DFT-r2SCAN predicts that Ti2OF5 (I4/mmm, No. 139) has a net magnetic moment of 0.12 μB/atom.
r2SCAN with HSE06 band edges gives Br at the N position (BrN) in gallium mononitride (in the growth environment that most promotes this defect) (remark: further charges may be stable) a formation energy with Fermi level in mid gap of 2.99 eV.
r2SCAN+rVV10 gives the (101) facet of ZnSnBi2 (I-42d, No. 122) (terminated by Bi over Zn and, on the other side, terminated by Zn over Bi) a mean surface energy of 0.57 J/m² and a mean tensile surface stress averaged over directions of 1.0 N/m.
DFT-r2SCAN gives a Si–vacancy defect pair (SiAl–VN) in aluminium nitride a transition level above valence band (+2/+1) of 2.52 eV, a transition level above valence band (+1/0) of 3.23 eV, a transition level above valence band (0/-1) of 4.10 eV and a transition level above valence band (-1/-3) of 4.56 eV.
r2SCAN+rVV10 gives a randomly substituted solid solution of CuIn0.9Al0.1Te2 (I-42d, No. 122) a volume of 29.5 Å³/atom.
DFT-r2SCAN gives a vacancy–H defect pair (V_Ga–H_i) in gallium(III) antimonide a binding energy (positive if they attract) (v_Ga(-3) + H_i(+1) → v_Ga–H_i(-2)) of 1.49 eV.
r2SCAN+rVV10 with HSE06 band edges gives a Se-on-Zn antisite defect (SeZn) in Cd2ZnSe3 (Imm2, No. 44) (remark: further charges may be stable) an emission width at 300 K (electron capture at charge +1) of 0.41 eV.
DFT-r2SCAN gives the (10-1) facet of Na2Mn(NH2)4 (P21/c, No. 14) (terminated by H over H (out of NaNH), NH2 (out of NaN3H3), H, NaN2H (out of NaN3H3), NaN (out of NaNH) and Mn) a moment within spheres of topmost atoms (Mn) of 3.96 μB.